compound  space group  system  theory  remark  result
Bi2SnAu(100) slab  Pmmn  film 7.8 angstroms in thickness  r²SCAN  -  mean distance to the nearest neighbour 2.839 Å; distance between the film's outermost nuclei 7.427 Å; shortest distance between two atoms 2.744 Å
K2S3  Cmc21  (100) surface, 7.2 Å film  HSE  -  mean distance to the nearest neighbour 2.488 Å; distance between the film's outermost nuclei 6.639 Å; shortest distance between two atoms 2.052 Å
BiMgCa(100) slab  I4/mmm  film 4.5 angstroms in thickness  r²SCAN  -  mean distance to the nearest neighbour 3.085 Å; distance between the film's outermost nuclei 2.201 Å; shortest distance between two atoms 3.032 Å
MoV3(001) slab  Cmcm  film 4.3 angstroms in thickness  r²SCAN  -  mean distance to the nearest neighbour 2.427 Å; distance between the film's outermost nuclei 2.140 Å; shortest distance between two atoms 2.393 Å
PbSr2(001) slab  Pnma  film 20.2 angstroms in thickness  r²SCAN  -  mean distance to the nearest neighbour 3.378 Å; distance between the film's outermost nuclei 18.45 Å; shortest distance between two atoms 3.328 Å
Cu3Nb2O8  P-1  (001) surface, 5.8 Å film  r²SCAN  not the ground state  mean distance to the nearest neighbour 1.850 Å; distance between the film's outermost nuclei 5.017 Å; shortest distance between two atoms 1.820 Å
W2V(001) slab  I4/mmm  film 13.9 angstroms in thickness  r²SCAN  -  mean distance to the nearest neighbour 2.631 Å; distance between the film's outermost nuclei 11.99 Å; shortest distance between two atoms 2.567 Å
MoHfGe(100) slab  Pnma  film 13.9 angstroms in thickness  r²SCAN  -  mean distance to the nearest neighbour 2.607 Å; distance between the film's outermost nuclei 12.75 Å; shortest distance between two atoms 2.455 Å
FeLiSi2O6 pyroxene(001) slab  C2/c  film 9.9 angstroms in thickness  HSE  not the ground state  mean distance to the nearest neighbour 1.664 Å; distance between the film's outermost nuclei 9.264 Å; shortest distance between two atoms 1.559 Å
ZnGdPO(11-20) slab  R-3m  film 5.8 angstroms in thickness  GGA-PBEsol  -  mean distance to the nearest neighbour 2.270 Å; distance between the film's outermost nuclei 4.271 Å; shortest distance between two atoms 2.165 Å
K3F2Br(100) slab  Immm  film 10.7 angstroms in thickness  HSE  -  mean distance to the nearest neighbour 2.671 Å; distance between the film's outermost nuclei 9.004 Å; shortest distance between two atoms 2.486 Å
inverse perovskite Sr3GeO(001) slab  Pnma  film 7.1 angstroms in thickness  GGA-PBEsol  doubtful: the cell's symmetry or starting geometry may have kept it from a lower structure  mean distance to the nearest neighbour 2.576 Å
Ag2MgGeTe4(100) slab  I-42m  film 6.3 angstroms in thickness  HSE  -  mean distance to the nearest neighbour 2.645 Å; distance between the film's outermost nuclei 5.900 Å; shortest distance between two atoms 2.577 Å
Cu4NiPd  -  (110)-oriented film, roughly 9 Å in thickness, outermost Cu sites occupied by Ag  GGA-PBEsol  -  mean distance to the nearest neighbour 2.456 Å; height between the outermost atoms 8.076 Å; distance from a replaced site to the nearest atom of the rest of the film 2.453 Å
CaIrO3-type magnesium metagermanate(110) slab  -  film 10.8 angstroms in thickness  HSE  -  mean distance to the nearest neighbour 1.852 Å; distance between the film's outermost nuclei 10.06 Å; shortest distance between two atoms 1.777 Å
Mo3W2Ta3(100) slab  Immm  film 6.4 angstroms in thickness  r²SCAN  doubtful: the cells may differ in a second way, such as a distortion that only some of them made, so their differences needn't come from the stated change  mean distance to the nearest neighbour 2.547 Å; distance between the film's outermost nuclei 4.688 Å; shortest distance between two atoms 2.456 Å
Ru5Nb4Ta(110) slab  P4/m  film 10.1 angstroms in thickness  r²SCAN  -  mean distance to the nearest neighbour 2.592 Å; distance between the film's outermost nuclei 8.662 Å; shortest distance between two atoms 2.534 Å
Lu2CAt2  P-3m1  sheet, 1 layer  HSE06+D3  -  mean distance to the nearest neighbour 2.775 Å; height between the outermost atoms 6.948 Å; lattice constant a 3.823 Å
RhMn5(10-10) slab  P-62m  film 11.3 angstroms in thickness  GGA-PBEsol  -  mean distance to the nearest neighbour 2.358 Å; distance between the film's outermost nuclei 9.765 Å; shortest distance between two atoms 2.198 Å
Ga3PAs2(010) slab  Cc  film 5.9 angstroms in thickness  HSE  -  mean distance to the nearest neighbour 2.379 Å; distance between the film's outermost nuclei 4.486 Å; shortest distance between two atoms 2.330 Å
CaYS2  P4/mmm  (110) surface, 11.0 Å film  r²SCAN  -  mean distance to the nearest neighbour 2.726 Å; distance between the film's outermost nuclei 8.548 Å; shortest distance between two atoms 2.599 Å
SnNi2Y2(010) slab  Immm  film 5.6 angstroms in thickness  r²SCAN  -  mean distance to the nearest neighbour 2.576 Å; distance between the film's outermost nuclei 4.859 Å; shortest distance between two atoms 2.197 Å
Al4GaPt(110) slab  I41/amd  film 10.5 angstroms in thickness  r²SCAN  -  mean distance to the nearest neighbour 2.525 Å; distance between the film's outermost nuclei 8.901 Å; shortest distance between two atoms 2.456 Å
Sr2ZnNBi  P21/m  (010) surface, 6.3 Å film  HSE  -  mean distance to the nearest neighbour 2.295 Å; distance between the film's outermost nuclei 5.360 Å; shortest distance between two atoms 1.823 Å
L12-ordered Cu3Ag(111) slab  -  film 4.3 angstroms in thickness  r²SCAN  -  mean distance to the nearest neighbour 2.530 Å; distance between the film's outermost nuclei 2.585 Å; shortest distance between two atoms 2.488 Å
GaInSeTe  P3m1  free-standing 2D crystal, 2-layer-thick film  HSE06+D3  -  mean distance to the nearest neighbour 2.626 Å; height between the outermost atoms 13.79 Å; mean spacing of the layers 8.637 Å
platinum disulphide  R-3m  free-standing 2D crystal, 1 monolayer  HSE06+D3  -  mean distance to the nearest neighbour 2.371 Å; height between the outermost atoms 2.459 Å; lattice constant a 3.511 Å
Co2MoSi3  R3m  (11-20) surface, 7.6 Å film  GGA-PBEsol  -  mean distance to the nearest neighbour 2.268 Å; distance between the film's outermost nuclei 5.773 Å; shortest distance between two atoms 2.231 Å
TlPbCsCl6(11-20) slab  P312  film 3.6 angstroms in thickness  r²SCAN  -  mean distance to the nearest neighbour 2.604 Å; distance between the film's outermost nuclei 3.393 Å; shortest distance between two atoms 2.435 Å
MnCa2Br6  C2/m  free-standing 2D crystal, 1 monolayer  r²SCAN+rVV10  -  mean distance to the nearest neighbour 2.780 Å; height between the outermost atoms 3.213 Å; lattice constant a 4.077 Å; lattice constant b 21.26 Å
ZnCd4S5(100) slab  Imm2  film 4.0 angstroms in thickness  HSE  -  mean distance to the nearest neighbour 2.385 Å; distance between the film's outermost nuclei 2.538 Å; shortest distance between two atoms 2.256 Å
Al2Au2Zr(100) slab  P4/nmm  film 8.1 angstroms in thickness  r²SCAN  -  mean distance to the nearest neighbour 2.613 Å; distance between the film's outermost nuclei 6.564 Å; shortest distance between two atoms 2.404 Å